Task: estimate the ωB97M-V/SMD//B3LYP-D4 result for the aqueous oxidation of the Si-H bond of Si-H on the dimer of a nine-atom cage cut from Si(100) and capped with H (a cluster model of silicon) by H2O2 with NH3 (multi-step oxidation pathway, 3 extra explicit waters, 1 mol L⁻¹ pre-associated etchant) (remark: this method missed its lab check; probably too high, as this functional overestimates saddles with a long O-O bond).
Answer: gas-phase electronic energy term in the Gibbs free energy barrier ΔG‡ at 25 °C 63.0 kJ mol⁻¹, implicit-solvent correction to the activation free energy at 25 °C -4.0 kJ mol⁻¹, ZPE contribution to ΔG‡ at 25 °C 1.3 kJ mol⁻¹, thermal enthalpy correction to ΔG‡ (excluding ZPE) at 25 °C 1.4 kJ mol⁻¹ and contribution of the entropy of activation to ΔG‡ at 25 °C (−TΔS‡) 55.5 kJ mol⁻¹

Q: What does DD-PBE0 on HSE06 geometries give for C on O's site next to Ti on Hf's site in monoclinic HfO2 (P21/c) (charge +1, spin 1/2, on the O site with 3 Hf at a mean 2.08 Å, about C1 symmetry, nucleus: O with 1 C at 1.39 Å, 1 Ti at 2.06 Å and 2 Hf at 2.34 to 2.56 Å, 1.39 Å from the atom with the most spin) (remark: this charge is never the stable one)?
A: The isotropic ¹⁷O hyperfine constant A_iso is -13.8 MHz, the anisotropic ¹⁷O hyperfine coupling constant b (A∥ = a + 2b) is -18.1 MHz, the electric quadrupole interaction constant eQV_zz/h of O-17 is -6.93 MHz and the Voronoi spin population of the atom is 0.110 electrons.

Q: What does r2SCAN on r2SCAN+rVV10 geometries give for a surface O atom (bonded to 2 Ga, and to Zn of the adsorbate; 0.4 Å above the adsorbate-free surface's top heavy atom) beside reacted ZnEt2 (split into C2H5Zn (on Ga and O) and C2H5 (on Ga)) on bare β-Ga2O3(010) (coverage 0.73 per nm²) (remark: the surface is metastable, as it has a lower form; other products may be lower)?
A: The Bader effective charge of oxygen in the ground state is -1.26 e and the q_Bader(O) with the core hole (hole charge included) is -0.77 e.

Task: estimate the optB86b-vdW on r2SCAN geometries result for the silver interstitial (Agᵢ) in hexagonal Pd₂Si (P6̄2m) (remark: not checked against measurements).
Answer: heat of solution of Ag from bulk silver 0.98 eV

Q: What does HSE06 give for the aluminum–vacancy pair (V_{Si}–Al_{Si}) in diamond cubic Si (minimum-energy configuration at every charge state) (remark: the spin is unsure)?
A: The ε(0/-1) − E_VBM at -2% (001) biaxial strain, lowest-energy orientation is 0.376 eV and the ε(0/-1) − E_VBM for the lowest-energy orientation under [110] uniaxial stress at +1% strain is 0.391 eV.

Q: What does ωB97M-V//ωB97X-D3(BJ) give for the product complex of the gas-phase ligand exchange MoH2Cp2 + TiCl4 → MoHCp2Cl + TiHCl3 (singlet state) (remark: not checked against measurements)?
A: The H − H(separated reactants) at 298 K is 18.4 kJ mol⁻¹.

Q: What does DD-PBE0 give for an interstitial O₂ molecule in amorphous In-Ga-Zn oxide (In:Ga:Zn = 2:1:3) (at a site beside a void where it rests at charge 0 as a triplet O2 molecule, with O bonded to Zn at 2.36 Å, Zn at 2.43 Å, and O bonded to Zn at 2.20 Å, Fermi level at the conduction band minimum, against O2 gas) (remark: a learned potential made the glass; not checked against measurements, and a related check on crystals missed; without dispersion; one site in one model)?
A: The formation energy in charge state -1 is 1.10 eV.

Q: What does r2SCAN on HSE06 geometries give for interstitial Au in 4H-SiC (P63mc) (4H polytype, charge +2, spin 1/2, about Cs symmetry, nucleus: C with 4 Si at 1.86 to 1.89 Å, 2.85 Å from the atom with the most spin, mean of 2 alike) (remark: in a test radical the isotropic part was over 25% off the all-electron value)?
A: The carbon-13 contact hyperfine coupling is 13.4 MHz and the axial component b of the carbon-13 hyperfine tensor (A∥ = a + 2b) is 5.22 MHz.

Task: estimate the HSE06 (relaxed in HSE06) result for interstitial O in a-InGaZnO₄ at a reduced density of 5.53 g/cm³ (where the defect of charge 0 is a peroxide species, first O coordinated to Ga at 1.87 Å and Zn at 1.95 Å, second to Zn at 1.96 and 2.19 Å, EF at the bottom of the conduction band, with respect to 1/2 O₂) (remark: a learned potential made the glass; not checked against measurements, and a related check on crystals missed; one site in one model; the glass itself moved as HSE06 relaxed it).
Answer: formation energy in charge state -1 -0.52 eV and formation energy in charge state -2 -2.04 eV

Q: What does PW6B95-D3(BJ)//ωB97X-D3(BJ) give for the gas-phase ligand-exchange reaction VCl₄ + Al(C₂H₅)₃ → V(C₂H₅)Cl₃ + Al(C₂H₅)₂Cl (remark: not checked against measurements; part of the path wasn't followed, so the barrier may be higher)?
A: The transition-state enthalpy at 298 K (relative to the separated reactants, doublet path) is -28.3 kJ/mol.

Q: What does HSE06-D3(BJ)//r2SCAN+rVV10 with a CCSD(T) cluster correction give for the etch step (*O)SiF3 + HF(g) + H2O(g) → *OH + H2O(g) + SiF4(g) (HF breaking the last Si-O back bond, with H2O as the proton's relay; once the site has reacted with 2 HF) on amorphous SiO2 with 4.1 F per nm² (at the Si that starts bonded to F at 1.56, F at 1.57, F at 1.57 and O at 1.60 Å, whose 1.60 Å bond breaks, 1.45 nm² cell) (remark: r2SCAN+rVV10 missed its lab check on barriers; a higher saddle may lie on the way; one patch of a glass that a learned potential made; one site of one small amorphous model; the saddle covers only part of the step; the saddle may be that of another motion; the surface is metastable, as it has a lower form)?
A: The reaction barrier measured from the adsorbed initial state is 0.96 eV, the ETS (relative to separated reactants) is -0.03 eV, the reverse barrier height measured from the adsorbed product state is 0.76 eV and the overall barrier height (greatest energy of any state above any preceding one, desorption steps included) is 1.02 eV.

Task: estimate the transition-state theory with Eckart tunneling on ωB97M-V//ωB97X-D3(BJ) result for the gas-phase oxidative addition Rh(C2H4)(acac) + CH3OH → RhH(C2H4)(CH3O)(acac) (acac: acetylacetonate) (remark: this method missed its lab check on rates; may be far slower at low pressure).
Answer: log10 of the reaction efficiency k/k_coll at 100 °C in the high-pressure limit -7.6, log10 of the reaction efficiency k/k_coll at 200 °C in the high-pressure limit -7.2, log10 of the reaction efficiency k/k_coll at 300 °C in the high-pressure limit -6.9 and log10 of the reaction efficiency k/k_coll at 400 °C in the high-pressure limit -6.7